SCAN run on Sr4PSbICl (space group P2/m) (remark: doubtful: it includes the strain energy of another functional's geometry) finished: energy of mixing from Sr4PSbI2 and Sr4PSbCl2 in the P2/m structure = 33.92 meV/atom